gas-phase dissociative electron attachment e⁻ + TiCp(NH2)3 → Ti(NH2)3 + Cp⁻
functional: B2GP-PLYP-D3(BJ)//ωB97X-D3(BJ)
remark: not checked against measurements
thermochemical threshold energy at 0 K: 1.74 eV